{"formula": "KY2F7", "sg": "Cmmm, No. 65", "xc": "WC", "remark": "doubtful: it includes the strain energy of another functional's geometry", "formation energy [eV/atom]": -3.93}